amorphous SiO2 surface with an OH density of 4.1 nm⁻², reaction O-H* + HfCp(NMe2)3 → O-Hf(C5H5)(NMe2)2* + HNMe2 (HfCp(NMe2)3 = (cyclopentadienyl)tris(dimethylamido)hafnium) at a full inhibitor layer of 1,2,4-triazole (bound by triazole + OH* → C2H2N3* + H2O; 3.4 per nm²), 1.45 nm² cell, gas at 10 Pa; transition-state theory on ωB97M-V//r2SCAN+rVV10 (remark: not checked against measurements; a spectator ligand has slipped on or left its metal; from a constrained structure, not a true saddle; one patch of a glass that a learned potential made; the slab has a lower form; with estimated vibrations); log10 of the site-normalized net reaction rate in s⁻¹ at 150 °C, with competing channels neglected -15.7; log10 of the site-normalized net reaction rate in s⁻¹ at 250 °C, with competing channels neglected -13.6; log10 of the site-normalized net reaction rate in s⁻¹ at 350 °C, with competing channels neglected -12.2
clean Ru(0001), reaction RuO4 → RuO3* + O* at a full inhibitor layer of C6H6 (bound by C6H6 → C6H6*; 2.5 per nm²), 1.57 nm² cell, gas at 10 Pa; transition-state theory on rev-vdW-DF2//r2SCAN+rVV10 (remark: not checked against measurements; an upper limit; includes a rearrangement of the surface; the inhibitors move aside, over an unknown barrier; with estimated vibrations); log10 of the site-normalized net reaction rate in s⁻¹ at 150 °C, with competing channels neglected 4.3; log10 of the site-normalized net reaction rate in s⁻¹ at 250 °C, with competing channels neglected 4.3; log10 of the site-normalized net reaction rate in s⁻¹ at 350 °C, with competing channels neglected 4.2
bare Mo(110), reaction Ru(chd)(CO)3 → Ru(chd)(CO)2* + CO* (Ru(chd)(CO)3 = tricarbonyl(1,3-cyclohexadiene)ruthenium), 1.12 nm² cell, gas at 10 Pa; transition-state theory on r2SCAN+rVV10 (remark: this method missed its lab check on sticking probabilities; the product can fall back, so it assumes a further step that takes 1 s); log10 of the site-normalized net reaction rate in s⁻¹ at 150 °C, with competing channels neglected 3.0; log10 of the site-normalized net reaction rate in s⁻¹ at 250 °C, with competing channels neglected 2.5; log10 of the site-normalized net reaction rate in s⁻¹ at 350 °C, with competing channels neglected 2.2; log10 of the site-normalized net reaction rate in s⁻¹ at 450 °C, with competing channels neglected 2.0
amorphous TiO2 surface with an OH density of 4.1 nm⁻², reaction O-H* + HfCp(OMe)3 → O-Hf(OMe)3* + CpH (HfCp(OMe)3 = (cyclopentadienyl)trimethoxohafnium), 1.46 nm² cell, gas at 10 Pa; transition-state theory on HSE06-D3(BJ)//r2SCAN+rVV10 (remark: r2SCAN+rVV10 missed its lab check on sticking probabilities; a higher saddle may lie on the way; one patch of a glass that a learned potential made; with estimated vibrations); log10 of the site-normalized net reaction rate in s⁻¹ at 150 °C, with competing channels neglected 1.8; log10 of the site-normalized net reaction rate in s⁻¹ at 250 °C, with competing channels neglected 3.6; log10 of the site-normalized net reaction rate in s⁻¹ at 350 °C, with competing channels neglected 2.6; log10 of the site-normalized net reaction rate in s⁻¹ at 450 °C, with competing channels neglected 1.3